Calculated properties

Q: What does PBEsol give for ordered Sc0.6In0.4N in C2/m (remark: doubtful: the differences between the cells may be largely numerical noise or rounding)?
A: The direction-averaged hole mass mh (harmonic mean) is 0.498 m_0.

Task: estimate the AM05 result for AgLi3H8N4 in I-4 (+3% biaxial strain in the (001) plane, other dimensions held).
Answer: direction-averaged hole mass mh (harmonic mean) 2.646 m_0, strain energy 2.314 meV atom⁻¹ and half-trace of the in-plane stress tensor (compression negative) 1.303 GPa

Task: estimate the LAK result for HfPbGeSiO8 in P-1.
Answer: direction-averaged hole mass mh (harmonic mean) 1.704 m_0

Task: estimate the PBEsol result for rock-salt CaTe in Fm-3m.
Answer: direction-averaged hole mass mh (harmonic mean) 0.318 m_0